DFT results

Formula  Space group  Case  Method  Remark  Result
hexagonal MgSc₂N  P6₃/mmc  -  GAM  doubtful: it includes the strain energy of another functional's geometry  heat of formation -0.61 eV atom⁻¹
MgSn3O4  -  sheet  HISS  -  calculated maximum gap around the Fermi energy 3.438 eV; calculated energy gap between occupied and unoccupied states 3.438 eV
triclinic ScGa₁₁Ge₆O₃₀  P1  -  OFR2  -  calculated VBM–CBM gap 2.82 eV
CdZn3Te4  R3m  (11-20) surface, 6.5 Å film  HISS  -  calculated VBM–CBM gap 2.64 eV
triclinic CuAg₃Hg₂Si₂S₈  P1  -  PBEsol  -  heat of formation -0.37 eV atom⁻¹
HfGa2-type TiAl₂  -  Ni_Al (next to 8 Al and 4 Ti), 1 in every 16 substituted  HSE06  -  DOS near E_F (about ±0.4 eV) 0.334 states/eV per atom
orthorhombic PdAg₂  Pnma  -  optB88-vdW  -  DOS near E_F (about ±0.4 eV) 0.354 states/eV per atom
(010) monoclinic PbCd₃S₄ surface  Cm  t_film = 4.2 Å  r2SCAN  doubtful: this method may have relaxed the cell to another structure than the given one  electron affinity χ 3.16 eV
orthorhombic Zr₃Co₂RhCu₃Si₆  F222  -  r2SCAN  -  mean atomic volume 14.1 Å3/atom
tetragonal Ti₈Nb  I4/mmm  -  vdW-DF3-opt1  -  DOS near E_F (about ±0.2 eV) 1.685 states/eV per atom
orthorhombic In₇AlP₈  Fmm2  -  PET-OMat-S+D3(BJ) (machine-learned potential)  -  modulus of rigidity (Hill average) 32.43 GPa; Young's modulus (Voigt–Reuss–Hill average) 83.87 GPa; Hill-averaged Poisson ratio 0.293; H_V (empirical estimate) 4.897 GPa
monoclinic Sc₃Pd₂Ge₄  C2/m  Al_Ge (9-fold site), 1 in every 12 substituted  r2SCAN  -  length of lattice vector a 10.52 Å; cell parameter along the b axis 4.103 Å; cell length c 7.952 Å; mean dopant–neighbour distance over the 9 closest atoms 2.783 Å; relative change in volume per atom 0.296 %
LaSb5O12  R-3m  Pb substituting for Sb (6-fold site), 1 in 10  HSE06  -  calculated maximum gap around the Fermi energy 3.473 eV; calculated energy gap between occupied and unoccupied states 0.000 eV; total spin magnetic moment of the cell 1 Bohr magnetons; maximum site-projected spin moment 0.094 Bohr magnetons
tetragonal TaPd  P4/nmm  -  AM05  -  DOS near E_F (about ±0.4 eV) 0.606 states/eV per atom
Sc3Mn2PdGe3  Amm2  (010) surface, 5.6 Å film  HSE06  not the ground state; doubtful: it includes the strain energy of another functional's geometry  surface energy per unit area 1.68 J m-2
monoclinic Ag₂HgGeSSe₃  Cm  Sn_Ge, 1 in every 4 substituted  HSE06  -  calculated maximum gap around the Fermi energy 0.686 eV; calculated energy gap between occupied and unoccupied states 0.686 eV